| formula | symmetry | case | method | remark | result |
|---|---|---|---|---|---|
| rhombohedral Bi2Te3 | - | substitutional Sn on the Bi site | DD-RSH-CAM | spin-orbit coupling matters here, and is left out; may be too deep; this method missed its lab check | transition level above valence band (0/-1) 0.12 eV; transition level below conduction band (0/-1) 0.58 eV |
| *MoO2Br2 → *MoOBr2 + *O on CO*-precovered Mo(110), 10.7 CO* nm⁻² | - | 1.12 nm² surface supercell | harmonic transition-state theory on rev-vdW-DF2 | this method missed its lab check on clean surfaces' barriers; it may split as it lands; the saddle has no imaginary mode on a rigid slab; may be too fast, as any rise to the separated fragments isn't counted; further bonds break past the saddle | log10 of the forward rate constant in s⁻¹ (200 °C) 7.3; log10 of the forward rate constant in s⁻¹ (300 °C) 8.1; log10 of the forward rate constant in s⁻¹ (400 °C) 8.7 |
| NH2/NH-terminated β-Si3N4(0001) (6.0 NH2 nm⁻², 6.0 NH nm⁻²) | - | band of the Si-N stretch of NH2 bonded to Hf and Si (4 modes per cell) at the reacting site after the step N-HfCl3* + N2H4 → N-HfCl2(NHNH2)* + HCl (earlier: HfCl4 binds at N-H and loses Cl as HCl), 1.5 nm² supercell | rev-vdW-DF2 | the product may have lower forms | mean length of the stretching bonds 1.772 Å |
| HfO2 | Pca21 | Si on Hf's site next to a vacancy of Hf, charge -4, C1 symmetry, local vibrational mode: the highest of 3, mainly a stretch of O-Si | r2SCAN | its lab check passed, but had no case like this | harmonic wavenumber 1055 cm-1; harmonic wavenumber (³⁰Si in place of ²⁸Si at the defect's Si) 1042 cm-1; harmonic wavenumber (¹⁸O in place of ¹⁶O at an O 1.58 Å from the defect's Si) 1021 cm-1 |
| amorphous In-Zn oxide (In:Zn = 5:1) | - | O atom (bonded to 4 In; 3.88 Å from the defect) at interstitial H (charge +1; as a hydroxyl; nearest metals Zn at 2.5 Å, In at 2.6 Å, In at 2.6 Å, In at 3.0 Å and Zn at 3.2 Å) | LAK on r2SCAN geometries | such values missed their lab check; a learned potential made the glass | quadrupole coupling C_Q of ¹⁷O 3.11 MHz |
| Si_2Ge≡Ge• dangling bond with added F, near the SiO2/relaxed Si0.5Ge0.5(001) interface | - | distance from interface 2 into the Si0.5Ge0.5: 0.5 Å | HSE06 | one site in one model; the site was built around H, so may be tight; a lower structure may be missing; not checked against measurements | binding energy (positive if bound) relative to interstitial F 8.8 Å into the Si0.5Ge0.5 (Fermi level at the VBM of Si0.5Ge0.5) 1.69 eV; binding energy (positive if bound) relative to interstitial F 8.8 Å into the Si0.5Ge0.5 (Fermi level at mid-gap of Si0.5Ge0.5) 1.83 eV; binding energy (positive if bound) relative to interstitial F 8.8 Å into the Si0.5Ge0.5 (Fermi level at the CBM of Si0.5Ge0.5) 0.95 eV |
| interstitial H near the interface of GeO2 on Ge(110) | - | 1.3 Å into the amorphous GeO2 from interface 2, bonded to 1 O at charge +1, bonded to 1 O at charge -1 | HSE06 | one site in one model; one charge is only metastable; the H stays a proton, with its electrons on the stack's own atoms; its depth differs with its charge; this method missed its lab check | transition level above valence band of Ge (+1/-1) 0.75 eV; transition level below conduction band of Ge (+1/-1) -0.09 eV; transition level above valence band of amorphous GeO2 (+1/-1) 4.14 eV; transition level below conduction band of amorphous GeO2 (+1/-1) 1.05 eV |
| amorphous In-Ga-O with In:Ga = 2:1 | - | In atom (bonded to 6 O at 2.08 to 2.42 Å), defect-free, melt-quenched sample 8 | r2SCAN with semicore states | such values missed their lab check, which had only other elements; a learned potential made the glass | quadrupole coupling C_Q of ¹¹⁵In 330 MHz |